Calculated properties

hybrid DFT (HSE06) gives Zr substituting for Hf neighboring Si substituting for Hf (Zr_Hf–Si_Hf) in monoclinic HfO2 (P21/c) (charge +1, spin 1/2, about C1 symmetry, nucleus: Hf with 7 O at 2.02 to 2.27 Å, 2.15 Å from the atom with the most spin) (remark: the isotropic part lacks core polarization) an A_iso(¹⁷⁷Hf) of -8.12 MHz and a dipolar ¹⁷⁷Hf hyperfine coupling constant T (A∥ = a_iso + 2T) of 0.69 MHz.